DFT results

Q: What does DFT (r2SCAN) give for the Hf4ZrRh (110) surface (space group P4/mmm, #123) (6.8 Å thick layer)?
A: The surface energy per unit area is 1.77 J/m^2.

Q: What does HSE06+D3 give for a freestanding sheet of PtSSe (space group R-3m, #166) (4-layer slab)?
A: The average nearest-neighbor distance is 2.422 Å, the vertical distance between the top and bottom atoms is 19.10 Å and the average interlayer distance d is 5.537 Å.